Computed values

compound, symmetry, case, method, RPBE energy relative to the mixture of competing phases [meV per atom]
SrY2Sc2Si2S, P4/nmm, compare: mixture, RPBE against the same mixture relaxed again, 29
LaCeO2, P-6m2, compare: mixture, RPBE against the same mixture relaxed again, 113
Ba2As, P-3m1, compare: mixture, RPBE against the same mixture relaxed again, -11
CsBe2ScAl6V2O18, R-3m, compare: mixture, RPBE against the same mixture relaxed again, 34